Compound & Symmetry & System & Method & Calculated bandgap energy [eV] \\
\hline
Li$_2$CdSiS$_2$Te$_2$ & C2, #5 & on the lattice of Li2ZnSiS2Te2 & GGA-PBEsol & 1.90 \\